{"formula": "Cl diffusion along the coincidence interface of Cu(001) with TiN(001)", "case": "13:9 surface unit cells, twist angle 33.7°, in-plane strain in TiN of 1.5% and 1.5%", "xc": "r2SCAN", "remark": "this method missed its lab check; an idealized interface; may depend on the cell's width", "change in diffusion activation energy from bulk to boundary (direction of lowest activation energy) [eV]": -0.62, "activation energy in the easiest direction minus the bulk value, plus the segregation energy [eV]": -2.56}